Task: estimate the VASP (PBEsol), unrelaxed result for Rh3Ti alloyed with 6% V occupying Ti sites.
Answer: slip-plane APB energy 473 mJ/m², anti-phase boundary (APB) energy on the cross-slip plane 344 mJ/m² and relative lattice constant change Δa/a due to the solute -0.318 %

Task: estimate the PBE result for CuZn alloyed with 3.2% Be occupying Zn sites.
Answer: slip-plane APB energy 114 mJ/m², anti-phase boundary (APB) energy on the cross-slip plane 92 mJ/m², relative lattice constant change Δa/a due to the solute -0.459 % and site exchange energy E_ex 0.48 eV